Within vdW-DF-C09, T1-Mo₅Si₃ (at 4 GPa) is found to have a DOS within ~0.4 eV of EF of 0.643 states/eV per atom.
Within vdW-DF3-opt1, orthorhombic Ru₅CuAl₆ (Cmmm) is found to have a DOS within ~0.4 eV of EF of 0.562 states/eV per atom.
monoclinic Sr₃CaAg₈ (C2) was studied in r2SCAN, where its DOS within ~0.4 eV of EF equals 0.374 states/eV per atom.
Within BEEF-vdW, triclinic GaBiSe₂ (P1̄) (on the lattice of GaBiS2) is found to have a DOS within ~0.4 eV of EF of 0.135 states/eV per atom.
Within BEEF-vdW, monoclinic CoPdB₂ (P2₁/c) (+1% uniaxial strain along [010]) is found to have a DOS within ~0.4 eV of EF of 0.476 states/eV per atom.
Within LDA, ZrAuSb (Pnma) is found to have a DOS within ~0.4 eV of EF of 0.443 states/eV per atom.
tetragonal Ti₂Ru₈Zn₃InGa₂ (I4/mmm) was studied in PBEsol, where its DOS within ~0.4 eV of EF equals 0.995 states/eV per atom.
Within PBEsol, Nb2AsP (Cm) (-1.5% uniaxial strain along [001]) is found to have a DOS within ~0.4 eV of EF of 0.273 states/eV per atom, a strain energy of 2.672 meV per atom and a σ (uniaxial, tension positive) of -3.426 GPa.
Within HSE06, monoclinic Co₃Au₃Ag₂ (Pm) is found to have a DOS within ~0.4 eV of EF of 0.288 states/eV per atom and a maximum atom-resolved spin moment of 2.046 Bohr magnetons.
W3MoSe4Te4 (Pm) (+1.5% biaxial strain in the (001) plane) was studied in r2SCAN+D3(BJ), where its DOS within ~0.4 eV of EF equals 0.257 states/eV per atom, its strain energy equals 6.085 meV per atom and its average in-plane normal stress (+ tensile, − compressive) equals 2.680 GPa.
orthorhombic IrNi₆AgAl₈ (Cmmm) was studied in vdW-DF3-opt1, where its DOS within ~0.4 eV of EF equals 0.387 states/eV per atom.
monoclinic Cu₂SnTe₃ (Cm) (Imm2 order) was studied in EV93, where its DOS within ~0.4 eV of EF equals 0.182 states/eV per atom.
orthorhombic FeAg₂ (Pnma) (on the lattice of FePd2) was studied in PBEsol, where its DOS within ~0.4 eV of EF equals 0.650 states/eV per atom, its DOS spin polarization near EF equals -51.55 % and its maximum atom-resolved spin moment equals 2.583 Bohr magnetons.
trigonal Hf₃TiBi₂As₂ (P3̄m1) (P-3m1 order with 50% unlike pairs) was studied in vdW-DF3-opt1, where its DOS within ~0.4 eV of EF equals 0.383 states/eV per atom.
tetragonal LaFe₄Al₈ (I4/mmm) (spins ferromagnetic) was studied in r2SCAN, where its DOS within ~0.4 eV of EF equals 0.517 states/eV per atom, its DOS spin polarization near EF equals -41.00 % and its maximum atom-resolved spin moment equals 2.118 Bohr magnetons.
Within PBEsol, rhombohedral HfSc₃Ru₆Ni₂ (R3m) is found to have a DOS within ~0.4 eV of EF of 0.901 states/eV per atom.
Within TASK, triclinic W₂Se₃I₂Br₂ (P1) is found to have a DOS within ~0.4 eV of EF of 0.429 states/eV per atom.
Within r2SCAN+SOC, Ag4InGa (Cmcm) is found to have a DOS within ~0.4 eV of EF of 0.228 states/eV per atom.
Within r2SCAN, monoclinic Mn₅Si₂ (C2/m) (remark: doubtful) is found to have a DOS within ~0.4 eV of EF of 0.725 states/eV per atom, a DOS spin polarization near EF of 39.13 % and a maximum atom-resolved spin moment of 2.861 Bohr magnetons.
Within HSE06, triclinic CaCuAuSn₂ (P1̄) is found to have a DOS within ~0.4 eV of EF of 0.324 states/eV per atom.
monoclinic Rh₆PdCu (C2/m) (-0.75% biaxial strain in the (001) plane) was studied in HSE06, where its DOS within ~0.4 eV of EF equals 0.865 states/eV per atom.
monoclinic Fe₃Pd₈ (C2/m) was studied in PBEsol+SOC, where its DOS within ~0.4 eV of EF equals 0.891 states/eV per atom, its maximum atom-resolved spin moment equals 3.233 Bohr magnetons and its maximum absolute site-resolved orbital moment m_orb equals 0.075 Bohr magnetons.
triclinic Ca₂CrP₃ (P1̄) (-3% biaxial strain in the (001) plane) was studied in AM05, where its DOS within ~0.4 eV of EF equals 0.463 states/eV per atom.
orthorhombic LiNi₂ (Pnma) (on the lattice of MgNi2) was studied in PBEsol, where its DOS within ~0.4 eV of EF equals 1.293 states/eV per atom, its DOS spin polarization near EF equals -53.19 %, its Hill-averaged shear modulus GH equals 28.28 GPa, its Hill Young's modulus EH equals 71.81 GPa, its maximum atom-resolved spin moment equals 0.523 Bohr magnetons and its Poisson's ratio (Hill) equals 0.270.
YAl2Hf3C5N (P1) (on the lattice of YSc2Hf3C5N) was studied in PBEsol, where its DOS within ~0.4 eV of EF equals 0.416 states/eV per atom.
Within r2SCAN+D3(BJ)+SOC, orthorhombic Mg₂In₄AlZnSn₄ (I222) (-1.5% biaxial strain in the (010) plane) is found to have a DOS within ~0.4 eV of EF of 0.342 states/eV per atom.
FeRu5Sn6 (C2/m) was studied in r2SCAN+rVV10, where its DOS within ~0.4 eV of EF equals 0.599 states/eV per atom, its DOS spin polarization near EF equals -29.19 % and its maximum atom-resolved spin moment equals 2.983 Bohr magnetons.
Within AM05, W8SiC3 (R-3m) is found to have a DOS within ~0.4 eV of EF of 0.599 states/eV per atom.
trigonal NiSn₄ (P3₁21) was studied in optB88-vdW, where its DOS within ~0.4 eV of EF equals 0.446 states/eV per atom.
Fe5Ge2 (Ibam) (+2% biaxial strain in the (001) plane, other dimensions held) was studied in r2SCAN (remark: doubtful: it relaxed to a cell whose proportions differ from the given one's by over 8%), where its DOS within ~0.4 eV of EF equals 0.586 states/eV per atom, its DOS spin polarization near EF equals -41.68 %, its maximum atom-resolved spin moment equals 2.881 Bohr magnetons, its strain energy equals 10.50 meV per atom and its average in-plane normal stress (+ tensile, − compressive) equals 6.137 GPa.
hexagonal Hf₅Ge₃ (P6₃/mcm) (-1% biaxial strain in the (0001) plane) was studied in r2SCAN, where its DOS within ~0.4 eV of EF equals 0.462 states/eV per atom, its strain energy equals 4.603 meV per atom and its average in-plane normal stress (+ tensile, − compressive) equals -3.799 GPa.
orthorhombic Li₅Ir₆Al (Immm) (on the lattice of Mg5Ir6Al) was studied in vdW-DF-cx, where its DOS within ~0.4 eV of EF equals 1.025 states/eV per atom.